Calculated properties

LAK on r2SCAN geometries gives a Zn atom (bonded to 4 O; 3.08 Å from the defect) at an O vacancy holding two H (charge +2; as one H on metal and a hydroxyl; the missing O was bonded to 2 In, 1 Ga and 1 Zn; nearest metals Ga at 1.9 Å, In at 2.2 Å, In at 2.6 Å, Zn at 2.6 Å and Zn at 3.5 Å) in underdense amorphous InGaZnO4 of density 4.75 g/cm³ (remark: such values missed their lab check; a learned potential made the glass) an electric quadrupole interaction constant C_Q(⁶⁷Zn) of 26.3 MHz.